At the rev-vdW-DF2 level, ordered Ga0.5Al0.5Te0.25Se0.25S0.5 (Pm) shows an energy relative to the composition-weighted average of GaAlTeS and GaAlSeS in their P3m1 forms of 1.860 meV per atom.